## Al2GeS (I-42d), under biaxial strain of -1.5% in the (110) plane
DFT (LDA) results
energy relative to the unstrained cell: 4.380 meV/atom
mean in-plane stress, positive in tension: -2.232 GPa

## germanium carbide (R-3m), under biaxial strain of -1.5% in the (10-10) plane
DFT (r2SCAN) results
energy relative to the unstrained cell: 8.028 meV/atom
mean in-plane stress, positive in tension: -6.983 GPa